Computed values

* MnSi2 in Fddd, no. 70: r²SCAN+rVV10 formation enthalpy -0.15 eV per atom
* Sr2LaTaO6 in P2_1, no. 4: SCAN formation enthalpy -3.38 eV per atom
* Mo2Sb2Te in Pbcn, no. 60, no spin: r²SCAN+rVV10 formation enthalpy 0.13 eV per atom
* Ba2HfNbTe6 in P2/m: DFT (r2SCAN) formation enthalpy -1.20 eV per atom
* YInHfTe5 in Pm, no. 6: r²SCAN+rVV10 formation enthalpy -0.97 eV per atom
* NbWS5 in Pm, no. 6: r²SCAN+rVV10 formation enthalpy -0.91 eV per atom
* YScTe3 in P2/c, no. 13: r²SCAN+rVV10 formation enthalpy -1.56 eV per atom
* Mn2Ga5 in P4/mbm: DFT (r2SCAN) formation enthalpy -0.15 eV per atom
* Ba3SiO in Pnma, no. 62: r²SCAN+rVV10 formation enthalpy -1.45 eV per atom
* Al3CO2 in P321, no. 150: r²SCAN+rVV10 formation enthalpy -1.78 eV per atom
* Sc2V2O7 in Fd-3m: DFT (r2SCAN) formation enthalpy -3.13 eV per atom
* Lu2Fe3CoSi4 in C222: DFT (r2SCAN) formation enthalpy -0.57 eV per atom
* Nb6C in P-1, no. 2: DFT (r2SCAN) formation enthalpy -0.20 eV per atom
* IrMo3Te5 in P-1, no. 2: r²SCAN+rVV10 formation enthalpy -0.28 eV per atom
* Mn2Zn3Sb4 in Cm, no. 8: r²SCAN+rVV10 formation enthalpy -0.08 eV per atom
* Bi2Sn3Se3 in Pm-3m, no. 221: r²SCAN+rVV10 formation enthalpy -0.21 eV per atom
* PtAu2CrO6 in Imma, no. 74: r²SCAN+U formation enthalpy -0.88 eV per atom
* SrC3 in P-1: r²SCAN+rVV10 formation enthalpy -0.11 eV per atom
* GeMo2O7 in P2_1, no. 4: r²SCAN+rVV10 formation enthalpy -1.99 eV per atom
* VSnAs2 in C2/m: r²SCAN+rVV10 formation enthalpy -0.30 eV per atom
* BiTi11N11 in P4/nmm, no. 129: DFT (r2SCAN) formation enthalpy -1.80 eV per atom
* CaIn2As2 in R-3m: r²SCAN+rVV10 formation enthalpy -0.77 eV per atom
* Mn5Al2Si3 in P4/nmm: DFT (r2SCAN) formation enthalpy -0.28 eV per atom
* Ta4B3 in Cmcm: DFT (r2SCAN) formation enthalpy -0.77 eV per atom
* NiScGa2S5 in R3m: r²SCAN+rVV10 formation enthalpy -1.09 eV per atom
* Ba3Ir5O15 in P4/mbm, no. 127: DFT (r2SCAN) formation enthalpy -1.44 eV per atom
* SrCa2In2N4 in C2/m, no. 12: hybrid DFT (HSE06) formation enthalpy -0.45 eV per atom
* Ni4Si3 in Pnma: DFT (r2SCAN) formation enthalpy -0.47 eV per atom
* Nb2HgZn2Al2Si2 in Cmcm, no. 63: DFT (r2SCAN) formation enthalpy -0.27 eV per atom
* Nb2Mn2Si in C2/m, no. 12: DFT (r2SCAN) formation enthalpy -0.36 eV per atom
* FeSc2TaS6 in P31m: r²SCAN+rVV10 formation enthalpy -1.53 eV per atom
* BiGaO2 in P6_3/mmc, no. 194: r²SCAN+rVV10 formation enthalpy -1.35 eV per atom